Calculated properties

[HSE06 ΔSCF on r²SCAN+rVV10 geometries] clean MgO(100) surface, N atom (in a molecule with no bond to the surface; bonded to H and 2 Si) of intact adsorbed SiMe3(NHSiMe3), at a coverage of 0.71/nm² (remark: its lab check passed, but had no case like this): N 1s core-level binding energy (CLBE, from the surface's pre-adsorption vacuum level, aligned to one measured peak) = 402.70 eV
[DFT-PBEsol] a-InGaZnO₄ (6.9 OH/nm²), band of the W-F stretch of F bonded to W (the 2nd highest in wavenumber of 3 such; one mode per cell) at the reacting site before the step O-WF5* + H2O → O-WF4(OH)* + HF (earlier: WF6 binds at O-H and loses F as HF), 1.2 nm² supercell (remark: such values missed their lab check in r2SCAN+rVV10; one small patch, and a learned potential made the glass): harmonic wavenumber = 611 cm⁻¹
[DFT-HSE06] monoclinic HfO2 (space group P21/c), N on O's site next to Nb on Hf's site, charge +1, spin 1/2, on the O site with 3 Hf at a mean 2.08 Å, about C1 symmetry, nucleus: Hf with 6 O at 2.04 to 2.24 Å and 1 N at 2.17 Å, 2.17 Å from the atom with the most spin (remark: hardly checked against measurements for such a metal; this charge is never the stable one; the isotropic part lacks core polarization): isotropic hyperfine coupling constant of ¹⁷⁷Hf = -18.0 MHz, dipolar ¹⁷⁷Hf hyperfine coupling constant T (A∥ = a_iso + 2T) = 1.11 MHz
[DD-r²SCAN] c-In₂O₃, W-for-In substitution next to a Mg-for-In substitution, lowest-energy configuration for each charge state (remark: not checked against measurements): lowest eigenvalue of the elastic dipole tensor in charge state +2, with the Fermi level at the VBM (positive for lattice expansion) = -7.5 eV, P2 (principal elastic dipole components ordered P1 ≤ P2 ≤ P3, positive = expansive), q = +2, EF = E_VBM = -6.9 eV, highest principal component of the elastic dipole tensor, P_max (charge state +2, Fermi level at the valence band maximum, positive for expansion of the host) = -5.5 eV
[r²SCAN-D4//ωB97X-D3(BJ)] the reactant complex of the gas-phase insertion BBr3 + GeH2 → BBr2GeH2Br, singlet (remark: not checked against measurements): ΔH(298 K) relative to separated reactants = -104.8 kJ/mol
[DLPNO-CCSD(T)/CBS//B3LYP-D4 plus ωB97M-V/SMD solvation] the aqueous cleavage of the Si-H bond of Si(SiH3)(OH)2-H (a cluster model of silicon) by acid hydrolysis with H3O⁺, 3 further explicit waters, etchant at 1 mol/L, direct path with no adduct (remark: this method missed its lab check; the change with temperature is unreliable; probably too high, as the hydronium must stay beside the bond): decadic logarithm of the Eyring–Polanyi rate per bond in s⁻¹ at 80 °C with etchant at 1 mol dm⁻³ = -6.7, decadic logarithm of the Eyring–Polanyi rate per bond in s⁻¹ at 160 °C with etchant at 1 mol dm⁻³ = -4.9
[TASK] interstitial hydrogen close to the interface between Al₂O₃ and Al₀.₂₅Ga₀.₇₅N(0001), N-face (0001̄) Al₀.₂₅Ga₀.₇₅N/Al₂O₃ interface 2, 0.9 Å on the Al₀.₂₅Ga₀.₇₅N side, bonded to 1 N in charge state +1, to 2 Al in charge state -1 (remark: one site in one model; shallow levels aren't counted; its depth differs with its charge): thermodynamically stable charge state for EF at the Al₀.₂₅Ga₀.₇₅N valence band maximum = 1 e, q(EF = E_CBM), Al₀.₂₅Ga₀.₇₅N = -1 e
[rev-vdW-DF2] parallel bilayer of GaSe-type AlS on PtS2 in AbC CaaC stacking, site order bottom to top, uppercase = anion, coherently strained layers (remark: not checked against measurements): energy relative to AbC AbbA stacking = 73.71 meV per unit cell, distance from the top atomic plane of the lower layer to the bottom atomic plane of the upper layer = 3.675 angstrom, electrostatic potential of the top vacuum region relative to the bottom one = 86.9 mV
[DFT-HSE06] hexagonal BN, O-for-N substitution, spin-polarized, total moment 0 μB at charge state +1 and 1 μB at charge state 0 (remark: such values missed their lab check): E(q = +1, Req of q = 0) − E(q = +1, Req of q = +1) = 1.52 eV, Huang–Rhys factor S for relaxation in charge state +1 from the geometry of charge state 0 = 27, effective phonon energy at charge +1, +1/0 configuration coordinate = 54 meV, effective phonon energy at charge 0, +1/0 configuration coordinate = 50 meV, PL band width W(0 K) for hole capture by the 0 state = 0.77 eV
[HISS] hexagonal GeO₂, H in an interstitial position, spin-polarized, total moment 0 μB at charge state +1 and 1 μB at charge state 0 (remark: one charge is never the lowest (negative U); the carrier changes its orbital on the way; from an extrapolated curve; such barriers missed their lab check, and real ones can be far lower): ΔEb for electron capture, q = +1 (classical, from potential energy curves along the configuration coordinate) = 0.34 eV, Marcus barrier height for electron trapping at the defect with charge +1 = 0.31 eV, non-radiative hole-capture barrier by Marcus theory, starting from charge state 0 = 1.11 eV
[rev-vdW-DF2] Si at a subsurface interstitial site of W(100), Si: 1.2 at./nm², strongest-binding site 2.15–4.3 Å deep (remark: this method missed its lab check on pure metals; metastable, as a structure with a displaced host atom lies over 1 eV lower): absorption energy (Si taken from solid Si, negative if exothermic) = 7.05 eV, relative energy (on-surface silicon taken as zero) = 9.20 eV
[PBEsol on rescaled r²SCAN geometries] Mo (space group Im3̄m, #229), (100) cleavage through a layer of interstitial H, Γ_H = 5.03 nm⁻² (1 per 2 primitive 2D cells), cell charge q = 0, cleaved between atomic planes spaced by 1.58 Å (remark: not checked against measurements; may be of another magnetic state): change in rigid work of separation per H atom relative to the pure crystal = -1.46 eV, rigid-block cohesive strength estimated at the separation of maximum traction in r2SCAN = 36.9 GPa, relative change in maximum cleavage stress with respect to the pristine crystal, estimated at the separation where the r²SCAN traction peaks = -12.6 %
[DFT-HSE06] interstitial O atom in the vicinity of the a-HfO₂/a-SiO₂ interface, z = 3.4 Å into a-HfO₂ (z = 0 at interface 2), nearest bonded atoms 2 O at q = +2 and 4 Hf at q = -2 (remark: one site in one model): total spin magnetisation in charge state -1 = 1 μB, shortest bond length of the O atom, to Hf, charge state -1 = 2.105 angstrom, atomic charge of O in the intrinsic atomic orbital basis, charge state -1 = -0.56 e, Hirshfeld spin on the main spin-bearing atom, O, q = -1 = 0.58 μB
[rev-vdW-DF2] Zr(N(CH3)2)3 adsorbed on Al-terminated D023-ZrAl3(110): d_min(Zr–Al), adsorbate Zr to surface Al = 3.02 angstrom, shortest zirconium-zirconium bond from adsorbate to surface = 3.09 angstrom, d_min(N–Al), adsorbate N to surface Al = 2.03 angstrom, adsorbate Zr–C bond length = 2.78 angstrom, maximum Zr–N bond distance in the adsorbate = 2.25 angstrom, maximum C–N bond distance in the adsorbate = 1.48 angstrom
[DFT-r2SCAN] B-Nb₂O₅, Co-for-Nb substitution (remark: this charge state isn't settled): shortest Co–O separation, defect charge +5 = 1.68 angstrom, displacement of Co from the lattice site in charge state +5 = 1.49 angstrom, shortest Co–O separation, defect charge +3 = 1.75 angstrom, displacement of Co from the lattice site in charge state +3 = 1.36 angstrom, shortest Co–O separation, defect charge -1 = 1.76 angstrom, displacement of Co from the lattice site in charge state -1 = 0.24 angstrom
[HISS] O vacancy with added 2 H near the interface of SiO2 on Si(001) (model 2), z = 0.2 Å into amorphous SiO₂, with z = 0 at interface 1 (remark: one site in one model; not checked against measurements): total detachment energy of 2 H to free atoms at unchanged charge state +2 = 6.00 eV, total detachment energy of 2 H to free atoms at unchanged charge state +1 = 6.15 eV, total detachment energy of 2 H to free atoms at unchanged charge state 0 = 5.91 eV, binding energy relative to 2 free H atoms (positive if bound), Fermi level at the VBM of Si = 5.91 eV, binding energy relative to 2 atomic H (positive if bound), Fermi level at the center of the Si bandgap = 5.91 eV, energy to remove 2 H atoms to the free-atom limit, Fermi level at the bottom of the Si conduction band = 5.91 eV
[DFT-r2SCAN] am-Ga₂O₃, Ga atom (bonded to 5 O; 3.32 Å from the defect) at an O vacancy holding one H (charge -1; as H on metal; the missing O was bonded to 3 Ga; nearest metals Ga at 1.5 Å, Ga at 1.7 Å, Ga at 2.0 Å, Ga at 3.1 Å and Ga at 3.3 Å) (remark: such values missed their lab check; a learned potential made the glass; metals trap two of the electrons): ⁷¹Ga quadrupole coupling C_Q (eQV_zz/h) = -11.0 MHz, EFG asymmetry parameter η = 0.80
[optB86b-vdW on r²SCAN geometries] Al₃Ru₂ (space group I4/mmm, #139), vacancy-mediated Sc diffusion, on the Al sublattice, in a pair with one Al vacancy (remark: not checked against measurements; an upper bound; activation energies built on it missed their lab check): migration barrier within the (001) plane = 1.13 eV, upper limit on the migration energy for diffusion in all three dimensions = 3.47 eV, energy of the highest solute–vacancy exchange transition state above the lowest-energy solute–vacancy pair = 0.64 eV
[RPBE] O diffusion along the Σ9 (111)/(-1-15)[1-10] asymmetric tilt grain boundary in fcc Cu (remark: the same calculation in r2SCAN missed its lab check): activation energy for migration of interstitial O along [11̄0] = 0.20 eV, activation energy for migration of interstitial O along [112̄] = 1.28 eV
[HSE06 on r²SCAN+rVV10 geometries] La,H-codoped polar orthorhombic Hf₀.₅Zr₀.₅O₂ (Pca2₁) with La on 6.25% of cation sites and H on 3.12% of anion sites, fully relaxed at zero stress, one Hf₁₅Zr₁₅La₂O₆₂H₂ special quasirandom structure, uniform switching path that exchanges the polar and spacer layers (remark: the band's highest image may be no saddle; another path to the same state is lower): calculated E_gap (at the transition state) = 5.84 eV
[r²SCAN+rVV10] bare Ta(110) surface, surface Ta atom (bonded to H and 10 Ta, and to C and Si of the adsorbate; 0.2 Å above the adsorbate-free surface's top heavy atom; one of 2 alike) beside reacted SiMe3Cl (split into C3H9Si (on Ta) and Cl (on Ta)), at a coverage of 0.81/nm² (remark: other products may be lower): tantalum–hydrogen bond length = 2.17 angstrom, minimum bond distance r_min(Ta–Ta) = 2.79 angstrom, Ta-Ta bond length (max) = 3.37 angstrom, d(Ta–C_ads) = 2.66 angstrom, d(Ta–Si_ads) = 2.79 angstrom
[B3LYP-D4/C-PCM] the aqueous cleavage of the Ti-N bond of Ti(OOH)(OH)2-NHTi(OH)3 (a cluster model of titanium nitride in peroxide) by HO2⁻ (keeping its O-O bond), 3 further explicit waters, etchant at 1 mol/L, a path on which the metal first binds the new group (remark: this method missed its lab check; the metal has fewer neighbors than in many solids, so may react far more easily than its film; the metal may hold too few waters; ωB97M-V's barriers on metals are below measured ones; forms with a further bridge, which can be much lower, were left out): Gibbs energy change at 25 °C on going from the structure at the foot of the ωB97M-V barrier to the one at its top = 43.7 kJ/mol
[RPBE//rev-vdW-DF2] reaction Ni(iPr-amd)2* → Ni(iPr-amd)* + iPr-amd* on Ni/Si-terminated NiSi(111) precovered with 0.6 iPr-amd per nm², 1.54 nm² cell, iPr-amd: N,N'-diisopropylacetamidinate (remark: the surface itself rearranges; the layer rearranges into a higher form than its reference, and a lower one may exist; the clean surface was searched harder than the layer; DFT didn't follow the whole path; it binds differently on the clean surface; the clean surface's value is doubtful): transition-state destabilisation relative to the clean surface, both energies referenced to the gas (positive = less stable) = 2.24 eV
[TASK] H-decorated V_O near the interface between amorphous HfO₂ and monolayer WS₂, z = 1.1 Å into amorphous HfO₂, with z = 0 at interface 1 (remark: one site in one model; one charge is only metastable; the passivant doesn't stay bonded at the defect; includes a wider rearrangement of the stack; the same calculation in HSE06 missed its lab check): trap energy above the valence band of 1L WS₂, +3/+2 transition = 4.09 eV, trap energy above the valence band of 1L WS₂, +3/+1 transition = 1.89 eV
[ωB97X-D3(BJ)] gas-phase reaction MoCp2 + B(OH)(OSiH3)2 → MoH(OB(OSiH3)2)Cp2, second reactant: a molecular model of boron's hydroxyl; surface modeled: silica: distance in the product between the formerly bonded H and O atoms = 2.44 angstrom, Mayer bond order between the formerly bonded H and O atoms in the product = 0.00, r(Mo–H) for the bond formed in the product = 1.65 angstrom, Mo–H Mayer bond order in the product (new bond) = 0.83, r(Mo–O) for the bond formed in the product = 2.08 angstrom, Mo–O Mayer bond order in the product (new bond) = 0.52
[PBEsol on HSE06 geometries] wurtzite AlN (space group P63mc), Ca on Al's site next to Sc on Al's site, charge 0, spin 1/2, about C1 symmetry, nucleus: Al with 4 N at 1.85 to 1.90 Å, 1.9 Å from the atom with the most spin: aluminum-27 nuclear quadrupole coupling eQV_zz/h = 4.86 MHz, net spin within the atom's Voronoi cell = -0.002 electrons
[PBEsol on r²SCAN geometries] Ni3Si (space group Pm-3m), Be on Ni's site, rich limits set by the pure elements or spontaneous vacancies, ignoring other compounds (remark: not checked against measurements): solution energy of Be under Ni-rich conditions, relative to bulk Be = -0.23 eV, solution energy of Be under Si-rich conditions, relative to bulk Be = -0.94 eV
[DFT-r2SCAN] theta-Al₂O₃ (space group C2/m, #12), H in an interstitial position next to a Hf-for-Al substitution, charge -1, Cs symmetry, local vibrational mode: the 2nd highest of 3: proportion of the vibrational mode's kinetic energy localised on the hydrogen of the defect = 0.96
[HSE06 on r²SCAN geometries] a-InGaZnO (In:Ga:Zn = 3:2:1), O atom (bonded to 2 In and 1 Zn; 3.23 Å from the defect) at an O vacancy holding one H (charge -1; as H on metal; the missing O was bonded to 1 In, 1 Ga and 1 Zn; nearest metals In at 1.7 Å, Ga at 1.8 Å, Ga at 2.7 Å, Ga at 3.1 Å and In at 3.7 Å) (remark: such values missed their lab check; a learned potential made the glass; metals trap two of the electrons, and in HSE06 such forms are almost never as stable as charge +1; includes a lasting rearrangement of the glass): ¹⁷O NMR quadrupolar coupling parameter C_Q = 5.34 MHz
[r²SCAN on HSE06 geometries] α-GaN, P-for-N substitution next to a P-for-N substitution, charge +1, spin 1/2, about Cs symmetry, nucleus: Ga with 2 N at 1.87 Å and 2 P at 2.23 Å, 2.23 Å from the atom with the most spin (remark: this charge is never the stable one; the isotropic part lacks core polarization; in a test radical the isotropic part was over 25% off the all-electron value): ⁶⁹Ga isotropic hyperfine coupling = -46.5 MHz, axial hyperfine coupling constant b of ⁶⁹Ga (with A∥ = a + 2b) = 24.1 MHz
[ωB97X-D3(BJ)] gaseous NbCl5(NCMe)⁺, doublet, cation of: (acetonitrile)pentachloroniobium: Hirshfeld atomic charge of Nb = 0.76 e, min. signed Hirshfeld charge on one Cl atom = -0.04 e, most positive chlorine Hirshfeld atomic charge = 0.03 e, Hirshfeld charge of coordinated acetonitrile = 0.29 e, Hirshfeld atomic spin population of niobium = 0.00, lowest Hirshfeld spin population on a single Cl atom = 0.00
[r²SCAN+rVV10] a shorted capacitor of tetragonal (P4mm) PbTiO3 (001) between Co-ended CoAl(001) electrodes, 16 cation planes thick, ending in TiO2 below and PbO above, CsCl-type CoAl strained to fit the film, abrupt single-domain model, polarized away from the top interface (remark: not checked against measurements; carriers spilled into the film in r2SCAN+rVV10, so barriers and fields reflect a pinned band edge, not the interface): P⊥(mid-film)/P⊥(bulk) = 85 %